## Pd2Cd3In3 (space group Amm2)
r²SCAN results
density of states within about 0.4 eV of the Fermi level: 0.298 states/eV per atom

## Pt5AlSi (space group P4/mmm), Cd substituting for Al, 1 in 4
PBEsol results
density of states within about 0.4 eV of the Fermi level: 0.503 states/eV per atom

## As₃B₂In₂P (space group P4̄m2, tetragonal)
PBEsol results
volume: 19.4 Å³ per atom

## AuSbSr₂ (space group Fm3̄m, cubic), (110) surface plane, 8.2 Å slab
HISS+SOC results
calculated smallest direct gap: 0.499 eV